step Ir(CH₂CHCH₂)₃* + O* → Ir(CH₂CHCH₂)₂(CH₂CCH₂)* + OH* on Ir(111) with a preadsorbed O coverage of 7.4 nm⁻², 1.61 nm² surface supercell by harmonic transition-state theory on optB88-vdW//rev-vdW-DF2 (remark: the same calculation in rev-vdW-DF2 missed its lab check on clean surfaces' barriers; the barrier may be too low, as DFT didn't follow the whole path; may be too fast, as any rise to the separated fragments isn't counted) → log10 of the forward rate constant in s⁻¹ (200 °C, per site at unit coverages) 7.0, log10 of the forward rate constant in s⁻¹ (300 °C, per site at unit coverages) 7.9, log10 of the forward rate constant in s⁻¹ (400 °C, per site at unit coverages) 8.6
solid Zr(C7H7)(C5H4Me) (C7H7 has SMILES C1=CC=C[CH-]C=C1), P21/c molecular crystal with 4 formula units in the primitive unit cell by rev-vdW-DF2 (remark: this method missed its lab check on differences between like compounds; melting and decomposition are ignored; this method overstates metal-organics' vapor pressures, on average over tenfold; a very soft mode may overstate the entropy and pressure; this functional's sublimation energies depend on the pseudopotentials) → log10 of the vapor pressure in Pa (50 °C) -0.5, log10 of the vapor pressure in Pa (100 °C) 1.7, log10 of the vapor pressure in Pa (150 °C) 3.3
hydroxylated alpha-Al₂O₃ (0001) carrying 15.3 × 10¹⁴ bridging OH/cm², band of the Ru-C stretch of CH bonded to two C and Ru (mixed with the skeletal bend at CH bonded to two C and Ru; the lower in wavenumber of 2 such; one mode per cell) at the reacting site after the step Ru(chd)(CO)3 → Ru(chd)(CO)2* + CO (chd = 1,3-cyclohexadiene), 1.4 nm² supercell by DFT (PBEsol) (remark: not checked against measurements; the product may have lower forms) → infrared intensity (per cell, field normal to the surface) 0.0 km/mol
gaseous SO(OH)2, name: sulfurous acid by binary-encounter-Bethe (BEB) theory on G0W0 levels//ωB97X-D3(BJ) (remark: this method missed its lab check) → peak total electron-impact ionization cross section 8.24 Å²
regular Si-O bond near the interface of Si₄O₅N₂ on Si(001), 1.4 Å into the amorphous Si4O5N2 from interface 1, total charge 0, reaction: among the atoms of Si-O + HF, a step that breaks F-H and forms Si-F and O-H by DFT (r2SCAN) (remark: one path at one site in one model; a more direct path may be much lower; not checked against measurements) → energy of the transition state relative to the neutral site alone and HF in the gas 1.34 eV
the transition state for diffusion of H into the Al-terminated Al3Ti(110) surface, the most weakly bound atom of an adsorbed layer of 10.0 H atoms/nm² (7 per cell), with the others left on the surface, between its most stable site up to 2.15 Å deep and that 2.15 to 5 Å deep by rev-vdW-DF2 → vibrational frequency of H in the fixed host (lower of two modes across the path) 747 cm⁻¹, vibrational frequency of H in the fixed host (higher of two modes across the path) 1725 cm⁻¹
tin-doped P6₃mc InN with 1.39% substitution on the indium sublattice (4.5×10²⁰ dopant atoms/cm³), periodic charge-neutral doping, pristine r2SCAN lattice constants, SOC not included by DFT (r2SCAN) (remark: the same calculation in HSE06 missed its lab check) → Fermi level above the valence band edge 1.306 eV, rise of the absorption edge 1.341 eV, optical effective mass of the electrons 0.335 m_e, unscreened plasma energy 1.35 eV
amorphous In-Ga-Zn oxide (In:Ga:Zn = 2:1:3), In atom (bonded to 6 O; 3.37 Å from the defect) at interstitial H (charge -1; as H on metal; nearest metals Zn at 1.6 Å, In at 1.9 Å, Zn at 2.4 Å, Zn at 2.5 Å and Ga at 2.9 Å) by DFT (r2SCAN) (remark: not checked against measurements; a learned potential made the glass; usually not the lowest form at this charge; without the cell's charged background, about 0.2 eV higher per unit of positive charge; with the core hole its sign may differ) → initial-state In 1s binding-energy shift (relative to its element's mean in the defect-free film) 0.04 eV, initial-state In 1s binding-energy shift (relative to the same atom without the defect) 0.11 eV
amorphous In-Ga-Zn oxide (In:Ga:Zn = 1:4:1), metal atom (of those within 4 Å) whose 1s level changes most at interstitial H (charge +1) by DFT (r2SCAN) (remark: such values missed their lab check; a learned potential made the glass; some sites include a lasting rearrangement of the glass) → size of the quadrupole coupling C_Q of ⁶⁷Zn (mean over 5 sites where that is Zn) 24.7 MHz, size of the quadrupole coupling C_Q of ⁶⁷Zn (lowest of 5 sites where that is Zn) 9.9 MHz, size of the quadrupole coupling C_Q of ⁶⁷Zn (highest of 5 sites where that is Zn) 43.9 MHz, scatter (1σ) of the size of the quadrupole coupling C_Q of ⁶⁷Zn (over 5 sites where that is Zn) 14.3 MHz, size of the quadrupole coupling C_Q of ⁷¹Ga (mean over 24 sites where that is Ga) 19.3 MHz, size of the quadrupole coupling C_Q of ⁷¹Ga (lowest of 24 sites where that is Ga) 10.4 MHz
beta-gallium oxide, nearest-neighbor Ca_Ga–Li_Ga pair, charge -2, spin 1/2, on the Ga site with 4 O at a mean 1.84 Å and the Ga site with 6 O at a mean 2.00 Å, about C1 symmetry, nucleus: O with 1 Ga at 1.93 Å, 1 Li at 1.95 Å and 1 Ca at 2.28 Å, with the most spin by DD-PBE0 on HSE06 geometries → isotropic ¹⁷O hyperfine coupling a -42.4 MHz, axial ¹⁷O hyperfine coupling b (A∥ = a + 2b) -132 MHz, quadrupole coupling eQVzz/h of ¹⁷O -15.8 MHz, net spin on the atom (in its Voronoi cell) 0.907 electrons
low quartz (silica), nearest-neighbor Hf_Si–Oᵢ pair, charge +2, spin 1, about C1 symmetry, nucleus: O with 2 Si at 1.61 to 1.62 Å, 2.57 Å from the atom with the most spin by hybrid DFT (HSE06) → isotropic ¹⁷O hyperfine coupling a -2.20 MHz, axial ¹⁷O hyperfine coupling b (A∥ = a + 2b) -1.57 MHz, quadrupole coupling eQVzz/h of ¹⁷O -5.32 MHz, field-gradient asymmetry η 0.15, net spin on the atom (in its Voronoi cell) 0.013 electrons, net s spin on the atom (in its PAW sphere) 0.001 electrons
Nb3Al (space group Pm-3n), free-standing 0.59 nm diameter [100] nanowire, 8 atoms per repeat, as Al2Nb6 by PBEsol on rescaled r2SCAN geometries (remark: not checked against measurements) → excess energy over the bulk crystal (0 K) 1.830 eV/atom, excess energy per nominal surface area (0 K) 2.48 J/m²
La₂Si₂O₇ with an amorphous structure, reaction Si-O + CH3OH → Si-OCH3 + H-O of one molecule with one Si-O bond, one bond chosen as representative, 1.66 Å long, coordination 4 O at the attacked Si and 2 Si at the leaving O, angle at that O 118° by transition-state theory on r2SCAN+rVV10 (remark: not checked against measurements; a learned potential made the glass; other bonds change too; may be several orders of magnitude too high; the search is unsure in glasses with a metal; includes the molecule's move from another atom, where it may react more easily; no tunnelling or back reaction) → log10 of the rate constant in s⁻¹ (once the molecule is beside the bond, 25 °C) -6.6
ordered Ga₀.₅Al₀.₅Sb (space group P4̄m2, #115), point defect Wᵢ, alloy with ordered site occupancies by hybrid DFT (HSE06) (remark: a lower state may be missing; a charge may not be stable; this method missed its lab check) → highest stable charge 2 e
4-atom Cu cluster on TiN(111) terminated by a complete F layer at the positions of the next N layer, lowest-energy structure found, unreacted with the surface by RPBE (remark: the same calculation in r2SCAN+rVV10 missed its lab check; the intact adatom is only metastable; an idealized termination) → binding energy per atom against isolated adatoms (positive if bound) 1.41 eV, energy to detach one atom as an isolated adatom 2.05 eV
the aqueous cleavage of the Si-Ge bond of Si(GeH3)(OH)2-GeH3 (a cluster model of SiGe) by water, 6 further explicit waters, in pure water, associative path by LC-ωPBE-D3(BJ)/SMD//B3LYP-D4 (remark: this method missed its lab check; the change with temperature is unreliable; ωB97M-V's barriers for Ge and SiGe are far above those from measured etch rates) → log10 of the Eyring rate per bond in s⁻¹ (80 °C, in pure water) -1.4, log10 of the Eyring rate per bond in s⁻¹ (160 °C, in pure water) -0.8
unsupported (1̄11) nanosheet comprising 6 cationic layers of m-ZrO₂ (P21/c), bare slab, 1 Mg_Zr + 1 V_O per 44 Å² cell, Mg in the 2nd cation layer by LDA on r2SCAN+rVV10 geometries (remark: the same calculation in r2SCAN+rVV10 missed its lab check; includes a move of the O vacancy to the surface) → segregation energy from the film's middle (negative if favorable) -0.810 eV per Mg
alpha-quartz GeO2 (space group P3121), Al on Ge's site next to Y on Ge's site, charge -1, spin 1/2, about C1 symmetry, nucleus: O with 1 Al at 1.72 Å and 1 Ge at 1.72 Å, 2.63 Å from the atom with the most spin by PBEsol on HSE06 geometries → isotropic ¹⁷O hyperfine coupling a 0.04 MHz, axial ¹⁷O hyperfine coupling b (A∥ = a + 2b) -11.8 MHz, quadrupole coupling eQVzz/h of ¹⁷O -5.80 MHz, net spin on the atom (in its Voronoi cell) 0.073 electrons
the aqueous conversion of [Sn(CH2N5)(CH3N5)(OH)] (distorted trigonal pyramidal, singlet, ligand bound by 2 ring N, protonated at ring N) to [Sn(CH2N5)(CH3N5)(OH)(H2O)] (seesaw, singlet, ligand bound by 2 ring N, protonated at ring N), balanced by liquid water; ligand, in any protonation state: 5-aminotetrazolate by ωB97M-V/SMD//B3LYP-D4 with no outer waters (remark: not checked against measurements) → standard Gibbs energy change at 25 °C 32.3 kJ/mol
V_Si near the interface of HfO₂/SiO₂ on Si(110), 4.4 Å into the Si from interface 4, the lower (110) face of Si against SiO2, at a site bonded to 4 Si by hybrid DFT (HSE06) (remark: one site in one model; one charge is only metastable; this method missed its lab check) → vertical level above valence band of Si (charge +2 to +1) -0.16 eV, relaxation energy after the vertical transition (charge +2 to +1) 0.21 eV, mass-weighted displacement ΔQ between the charge states (+2/+1) 2.2 amu^½ Å
Al(N(CH3)2)3 adsorbed on Al/Ni-terminated NiAl(110) precovered with 12.2 Al per nm², 1.64 nm² surface supercell by r2SCAN+rVV10//rev-vdW-DF2 (remark: the same calculation in rev-vdW-DF2 missed its lab check on clean surfaces) → adsorption energy (negative if bound) -2.70 eV, change in adsorption energy from the clean surface (positive if weaker) 0.06 eV
self-supporting (101)-cut sheet of tetragonal anatase (I41/amd) TiO₂ made up of 6 layers of cations, 2×1 surface cell, unpassivated surfaces, 1 Mg_Ti and 1 V_O per 39 Å² supercell, dopants in the first (outermost) cation layer by LDA on r2SCAN+rVV10 geometries (remark: the same calculation in r2SCAN+rVV10 missed its lab check) → segregation energy from the film's middle (negative if favorable) -0.889 eV per Mg
aqueous-phase Si–C scission by NH₂O⁻ in the Si(OH)₂F-CH₂SiH₃ cluster model of SiC or SiCO, with 3 extra explicit water molecules and 1 M etchant, via an associative route by ωB97M-V/SMD//B3LYP-D4 (remark: this method missed its lab check) → electronic energy of the reactant complex relative to the separated reactants -98.2 kJ/mol, electronic energy of the first transition state relative to the separated reactants (Si-O forms and 2 H transfers) -37.6 kJ/mol, electronic energy of the first intermediate relative to the separated reactants (adduct) -91.3 kJ/mol, electronic energy of the second transition state relative to the separated reactants (Si-O forms) -31.3 kJ/mol, electronic energy of the second intermediate relative to the separated reactants (adduct) -42.3 kJ/mol, electronic energy of the third transition state relative to the separated reactants (Si-C breaks and H transfer) 34.7 kJ/mol
(0001) surface of LaF₃, ligand transfer F* + AlCl2(CH3) → Cl* + AlFCl(CH3), which hands Cl to a top La atom (originally bonded to 9 F), surface unit cell of 1.33 nm² by RPBE//r2SCAN+rVV10 (remark: not checked against measurements) → adsorption energy before reaction (negative if bound) -0.97 eV
zinc-blende CdTe (space group F-43m), vacancy of Te next to interstitial H, charge -1, C2v symmetry, local vibrational mode: the highest of 3, an asymmetric Cd-H-Cd stretch by HSE06 at r2SCAN's lattice (remark: the cell may be too small; rough, as the stretch pulls hard on its neighbours) → harmonic wavenumber (64-site cell, one k-point) 1208 cm-1
bare CoSi2(111), ending in a Si-Co-Si trilayer, ordered monolayer of the amine C18H39N (R-NH2 → RNH2*, R = octadecyl) by BEEF-vdW on rev-vdW-DF2 geometries (remark: this kind of calculation missed its lab check; at one density or more, not every molecule is bonded to the surface) → packing density with the lowest energy per molecule (out of 3.28, 4.1 and 5.47) 3.28 molecules/nm²
NaCl (sodium chloride) (space group Fm3̄m, #225), fully relaxed (111)[112̄] shear deformation by RPBE (remark: not checked against measurements; in r2SCAN an instability sets in before the peak) → engineering shear strain at the peak stress 36.8 %
HfC (space group Fm-3m), Fe migration by the vacancy mechanism, on Hf's site, paired with a vacancy of Hf by DFT (r2SCAN) (remark: not checked against measurements; a lower path may be missing; activation energies built on it missed their lab check) → migration barrier (in all three dimensions) 4.64 eV, top of the highest hop in which the guest moves (above the lowest guest-vacancy pair) 4.11 eV
(2×1)-reconstructed silicon (100) surface with one fluorine atom bonded to each dimer atom, one impact of a neutral 75 eV Ar atom, normal-incidence trajectory aimed 0.1 Å off the highest atom (F), 0.11 Å from F at height 1.5 Å above the top and 0.60 Å from top-level Si, slab at 0 K, at the moment the force on the projectile is greatest by r2SCAN molecular dynamics (remark: the slab is thin for this impact; one trajectory, not a mean) → depth of the projectile (below the host's highest atom, negative above it) -2.30 Å
zinc-blende InAs (space group F-43m), La on In's site, neutral by hybrid DFT (HSE06) (remark: from a small supercell, whose images affect the defect strongly) → on-site force constant of La (in any direction) 8.2 eV/Å²
orthorhombic tantalum(V) nitride, point defect Bi_Ta, Wyckoff position 4c, coordinated by 6 N at an average distance of 2.08 Å by G0W0 from r2SCAN + r2SCAN relaxation energies (remark: spin-orbit coupling matters here, and is left out; not converged with the cell's size; not checked against measurements) → transition level above valence band (0/-2) 1.17 eV
zinc-blende gallium phosphide (space group F4̄3m, #216), point defect Cr_Ga, charge -2, spin 5/2, about Td symmetry, nucleus: P with 3 Ga at 2.31 Å and 1 Cr at 2.40 Å, 2.4 Å from the atom with the most spin, mean of 4 alike by hybrid DFT (HSE06) (remark: the isotropic part lacks core polarization) → principal ³¹P hyperfine value (smallest in size) -39.3 MHz, principal ³¹P hyperfine value (middle in size) -39.3 MHz, principal ³¹P hyperfine value (largest in size) -42.5 MHz